Simulation summary

Ti2Pd2GaBi [I-42d], (110) facet, 4.3 Å film | HSE06 | electron affinity 4.17 eV
Zr6PS9Te2, freestanding sheet, far pair | optPBE-vdW (remark: doubtful) | electron affinity 5.09 eV
ordered AlAs0.5Sb0.5 [P3m1], (11-20) facet, 10.4 Å film | LDA | electron affinity 4.12 eV
Ca2PtO4 [Pbam], (100) surface, 11.4 Å film | vdW-DF-C09 | electron affinity 3.37 eV